## caesium uranate (Cs₂UO₄) [I4/mmm, no. 139], (100) face, thickness t = 4.4 Å
HSEsol results
ionization potential (IP): 4.53 eV

## ordered W₀.₇₅Mo₀.₂₅ (100) surface [P4/nmm, no. 129], thickness t = 7.9 Å
DFT (PBEsol) results
E_surf: 4.22 J m⁻²

## Ag5 Al4 [I4/mmm, no. 139], neutral silver-site vacancy (next to 6 Ag and 6 Al), calculated in a cell of 27 atoms
SG4 results
DOS within ~0.4 eV of EF: 0.352 states/eV per atom

## B2 TiRu, titanium-site strontium, sublattice concentration 1/16
DFT (PBEsol) results
ΔE_sub: 4.78 eV

## NaFeGe2O6 [C2/c]
r2SCAN meta-GGA results
remark: not the ground state
ΔHf: -1.84 eV/atom

## SnGe3Si6 [R3m], As substituting for Si (site 6 of 6), 1 in 42
optB86b-vdW results
remark: doubtful: it includes the strain energy of another functional's geometry
ΔE_sub: 0.56 eV

## PtCu3 [Pm-3m], Pb substituting for Cu, 1 in 24
HSE06 hybrid DFT results
ΔE_sub: 0.03 eV

## wurtzite-derived Mg2SbN3 [Cmc21]
r2SCAN meta-GGA results
ΔHf: -0.53 eV/atom